crystal  space group  functional  remark  result
PtCuAl2  P4mm  DFT-LDA  -  N(E) within ~0.2 eV of EF 0.255 states/eV per atom; average electron speed at the Fermi level 8.467 10⁵ m/s
MgZnSe2  R3m  GGA-PBEsol  without LO-TO splitting  highest phonon wavenumber at q = 0 (without LO–TO splitting) 294 1/cm